Task: estimate the r2SCAN result for a Sr–Si defect pair (SrHf–SiHf) in monoclinic hafnium dioxide (global-minimum configuration found for each charge state) (remark: not checked against measurements).
Answer: lowest principal value of the elastic dipole (positive if it expands the crystal) (charge -2, Fermi level at the valence band top) 0.9 eV, middle principal value of the elastic dipole (positive if it expands the crystal) (charge -2, Fermi level at the valence band top) 20.1 eV and highest principal value of the elastic dipole (positive if it expands the crystal) (charge -2, Fermi level at the valence band top) 26.5 eV

Task: estimate the HSE06 result for an O–Ge defect pair (O(i)–Ge(La)) in hexagonal lanthanum(III) oxide (global-minimum configuration found for each charge state) (remark: the supercell may bias an open shell's anisotropy; not checked against measurements).
Answer: lowest principal value of the elastic dipole (positive if it expands the crystal) (charge +2, Fermi level at the valence band top) -2.2 eV, middle principal value of the elastic dipole (positive if it expands the crystal) (charge +2, Fermi level at the valence band top) 3.4 eV and highest principal value of the elastic dipole (positive if it expands the crystal) (charge +2, Fermi level at the valence band top) 14.2 eV

Q: What does HSE06 give for a Sc–B defect pair (ScSi–BC) in 4H-carborundum (global-minimum configuration found for each charge state) (remark: not checked against measurements)?
A: The lowest principal value of the elastic dipole (positive if it expands the crystal) (charge 0) is 11.2 eV, the middle principal value of the elastic dipole (positive if it expands the crystal) (charge 0) is 17.6 eV and the highest principal value of the elastic dipole (positive if it expands the crystal) (charge 0) is 21.5 eV.

Q: What does DD-r2SCAN give for Y on Al's site next to interstitial O in alpha-Al2O3 [R-3c] (in its lowest form at each charge) (remark: the supercell may bias an open shell's anisotropy; not checked against measurements)?
A: The lowest principal value of the elastic dipole (positive if it expands the crystal) (charge +1, Fermi level at the valence band top) is 30.4 eV, the middle principal value of the elastic dipole (positive if it expands the crystal) (charge +1, Fermi level at the valence band top) is 35.1 eV and the highest principal value of the elastic dipole (positive if it expands the crystal) (charge +1, Fermi level at the valence band top) is 46.6 eV.

Task: estimate the HSE06 result for a N–Mn defect pair (N(i)–Mn(Ga)) in hexagonal gallium(III) nitride (global-minimum configuration found for each charge state) (remark: not checked against measurements).
Answer: lowest principal value of the elastic dipole (positive if it expands the crystal) (charge 0) 11.0 eV, middle principal value of the elastic dipole (positive if it expands the crystal) (charge 0) 11.6 eV and highest principal value of the elastic dipole (positive if it expands the crystal) (charge 0) 22.1 eV

Task: estimate the r2SCAN result for a H–Y defect pair (H(i)–Y(Zr)) in baddeleyite (zirconium oxide) (global-minimum configuration found for each charge state) (remark: the pair may not be bound; not checked against measurements).
Answer: lowest principal value of the elastic dipole (positive if it expands the crystal) (charge -2, Fermi level at the valence band top) 9.1 eV, middle principal value of the elastic dipole (positive if it expands the crystal) (charge -2, Fermi level at the valence band top) 11.7 eV and highest principal value of the elastic dipole (positive if it expands the crystal) (charge -2, Fermi level at the valence band top) 21.7 eV

Task: estimate the r2SCAN result for a Mg–Fe defect pair (MgGa–FeGa) in β-gallia [#12] (global-minimum configuration found for each charge state) (remark: the supercell may bias an open shell's anisotropy; not checked against measurements).
Answer: lowest principal value of the elastic dipole (positive if it expands the crystal) (charge 0) -0.6 eV, middle principal value of the elastic dipole (positive if it expands the crystal) (charge 0) 1.2 eV and highest principal value of the elastic dipole (positive if it expands the crystal) (charge 0) 4.3 eV

Task: estimate the r2SCAN result for C on O's site next to C on O's site in HfZrO4 [Pc] (an ordered alloy, in its lowest form at each charge) (remark: not checked against measurements).
Answer: lowest principal value of the elastic dipole (positive if it expands the crystal) (charge -2, Fermi level at the valence band top) -0.4 eV, middle principal value of the elastic dipole (positive if it expands the crystal) (charge -2, Fermi level at the valence band top) 8.5 eV and highest principal value of the elastic dipole (positive if it expands the crystal) (charge -2, Fermi level at the valence band top) 19.9 eV